Computed values

Calculations on Li2O4Rb2Sn (C2/m) with G0W0 with the Bethe-Salpeter equation (from r2SCAN) yield a lowest zero-momentum exciton energy EX (G0W0/BSE) of 4.76 eV and a theoretical electron–hole binding energy counted in the optical gap E_opt of 0.73 eV. Calculations on AlAs2Na3 (Ibam) with G0W0 with the Wannier-Mott model (from r2SCAN) yield a lowest zero-momentum exciton energy EX (G0W0/BSE) of 2.17 eV. With G0W0 with the Wannier-Mott model (from r2SCAN), we obtain for Li3AlP2 (Ibam) a lowest zero-momentum exciton energy EX (G0W0/BSE) of 2.86 eV. With G0W0 with the Bethe-Salpeter equation (from r2SCAN), we obtain for ordered YOBr0.5Cl0.5 (R3m) a lowest zero-momentum exciton energy EX (G0W0/BSE) of 5.95 eV and a theoretical electron–hole binding energy counted in the optical gap E_opt of 0.70 eV. Calculations on SrO (Cm) with G0W0 with the Bethe-Salpeter equation (from r2SCAN) yield a lowest zero-momentum exciton energy EX (G0W0/BSE) of 2.14 eV and a theoretical electron–hole binding energy counted in the optical gap E_opt of 0.53 eV. Calculations on ClLiO3 (P1) with G0W0 with the Bethe-Salpeter equation (from r2SCAN) yield a lowest zero-momentum exciton energy EX (G0W0/BSE) of 4.28 eV and a theoretical electron–hole binding energy counted in the optical gap E_opt of 3.24 eV. With G0W0 with the Bethe-Salpeter equation (from r2SCAN), we obtain for Pd3P2S8 (P-3m1) a lowest zero-momentum exciton energy EX (G0W0/BSE) of 2.33 eV. Calculations on RbSiH3 (P21/m) with G0W0 with the Bethe-Salpeter equation (from r2SCAN) yield a lowest zero-momentum exciton energy EX (G0W0/BSE) of 3.63 eV and a theoretical electron–hole binding energy counted in the optical gap E_opt of 0.65 eV. With G0W0 with the Wannier-Mott model (from r2SCAN), we obtain for CoPS (Pca21) a lowest zero-momentum exciton energy EX (G0W0/BSE) of 2.05 eV. Calculations on InTaCl6 (C2/c) with G0W0 with the Bethe-Salpeter equation (from r2SCAN) yield a lowest zero-momentum exciton energy EX (G0W0/BSE) of 3.41 eV and a theoretical electron–hole binding energy counted in the optical gap E_opt of 0.71 eV. Calculations on SSeZr (P3m1) with G0W0 with the Wannier-Mott model (from r2SCAN) yield a lowest zero-momentum exciton energy EX (G0W0/BSE) of 2.21 eV. Calculations on RbScS2 (R-3m) with G0W0 with the Bethe-Salpeter equation (from r2SCAN) yield a lowest zero-momentum exciton energy EX (G0W0/BSE) of 3.93 eV and a theoretical electron–hole binding energy counted in the optical gap E_opt of 0.45 eV. With G0W0 with the Bethe-Salpeter equation (from r2SCAN), we obtain for Li5TiP3 (Imm2) a lowest zero-momentum exciton energy EX (G0W0/BSE) of 2.27 eV and a theoretical electron–hole binding energy counted in the optical gap E_opt of 0.31 eV. Calculations on LiBO2 (P41212) with G0W0 with the Bethe-Salpeter equation (from r2SCAN) yield a lowest zero-momentum exciton energy EX (G0W0/BSE) of 10.39 eV and a theoretical electron–hole binding energy counted in the optical gap E_opt of 1.28 eV. With G0W0 with the Wannier-Mott model (from r2SCAN), we obtain for NaRb5Se3 (Amm2) a lowest zero-momentum exciton energy EX (G0W0/BSE) of 3.37 eV. Calculations on alpha-BeO4S with G0W0 with the Bethe-Salpeter equation (from r2SCAN) yield a lowest zero-momentum exciton energy EX (G0W0/BSE) of 9.66 eV and a theoretical electron–hole binding energy counted in the optical gap E_opt of 1.65 eV.